DFT results

am-InGaZnO<sub>4</sub>, Zn atom (bonded to 4 O; to 5 O without the defect; 2.30 Å from the defect) at an O vacancy holding one H (charge -1; as H on metal; the missing O was bonded to 1 In, 1 Ga and 2 Zn; nearest metals Ga at 2.0 Å, In at 2.1 Å, Zn at 2.3 Å, Zn at 2.4 Å and In at 3.6 Å) by LAK on r²SCAN geometries (remark: such values missed their lab check; a learned potential made the glass; it may ionize in a larger cell; metals trap two of the electrons, and in HSE06 such forms are almost never as stable as charge +1; the sign means little, as η is near 1) -> ⁶⁷Zn NMR quadrupolar coupling parameter C_Q -29.0 MHz